Calculated properties

Crystal, System, Theory, Remark, "log10 γ (reaction probability per gas-phase collision with the surface, no blocking by the layer, 300 °C)"
reaction Ru(chd)(CO)3* → Ru(CO)3* + chd* on Ru(10-15) precovered with 5.9 O per nm², "1.69 nm² cell, chd: 1,3-cyclohexadiene", harmonic transition-state theory on r2SCAN+rVV10//rev-vdW-DF2, "the same calculation in rev-vdW-DF2 missed its lab check on clean surfaces' barriers; the barrier may be far too high, as the path may not begin at the reactant's lowest pose; the layer rearranges into a higher form than its reference, and a lower one may exist; the search may have missed a lower arrangement of the layer; DFT didn't follow the whole path; may be too fast, as any rise to the separated fragments isn't counted", 0.0
SiH(CH3)3* → Si(CH3)3* + H* on Mo(110) precovered with 10.7 F/nm², 1.12 nm² surface supercell, harmonic transition-state theory on optB88-vdW//rev-vdW-DF2, "the same calculation in rev-vdW-DF2 missed its lab check on clean surfaces' barriers; the layer has a lower arrangement that the search missed; the layer rearranges into a higher form than its reference, and a lower one may exist; any barrier to entering the layer is left out; may be too fast, as any rise to the separated fragments isn't counted", 0.0